According to at 0 K, r²SCAN, WVNaO6 [Cc] has a maximum clamped Pockels coefficient r^S of 23.10 pm/V, a maximum clamped electro-optic figure of merit n³r of 230.5 pm/V and a highest ratio of constant-strain n³r to relative permittivity along the field of 8.87 pm/V.
At the at 0 K, r²SCAN level, K4GeSi2Te6 [C2] shows a maximum clamped Pockels coefficient r^S of 14.31 pm/V, a maximum clamped electro-optic figure of merit n³r of 268.2 pm/V and a highest ratio of constant-strain n³r to relative permittivity along the field of 13.20 pm/V.